DFT results

compound	space group	theory	remark	E_form [eV/atom]
Li2NbBiO6	R-3	DFT-r2SCAN	doubtful: it includes the strain energy of another functional's geometry	-2.01